Computed values

compound; system; functional; result
gaseous As(OMe)2; name: dimethoxoarsenic; ωB97M-V//ωB97X-D3(BJ); "As 4p character of the orbital vacated on vertical ionization 80 %; O 2p character of the orbital vacated on vertical ionization 14 %; root-mean-square (RMS) radius of the orbital from which the electron is removed in vertical ionization 1.6 angstrom"
gaseous AsH2(tBu); name: (tert-butyl)arsine; ωB97M-V//ωB97X-D3(BJ); "As 4p character of the orbital vacated on vertical ionization 62 %; C 2p character of the orbital vacated on vertical ionization 19 %; H 1s character of the orbital vacated on vertical ionization 9 %; As 4s character of the orbital vacated on vertical ionization 9 %; root-mean-square (RMS) radius of the orbital from which the electron is removed in vertical ionization 1.9 angstrom"